Calculated properties

Mn in place of Si at the coincident-lattice interface between the Si-terminated (111) face of NiSi2 and the O-terminated (0001) face of α-quartz SiO2, areal solute density 1/0.88 nm⁻², commensurate 7:4 surface cells, θ = 19.1°, ε(SiO2) = 2.4%, 2.4%
functional: r²SCAN
remark: not checked against measurements; an idealized interface, with no sites tried inside the SiO2; the partner has distorted
segregation energy from a substitutional site in bulk NiSi2 (negative if bound) (most stable site): 0.54 eV

Co on a Ni site at the Σ5 (210)[001] symmetric tilt grain boundary of CaF2-type NiSi2, segregation site: most compressed Ni, boundary area per solute atom = 1.30 nm²
functional: r²SCAN
remark: not checked against measurements
segregation energy from a substitutional site in bulk NiSi2 (negative if bound): 0.33 eV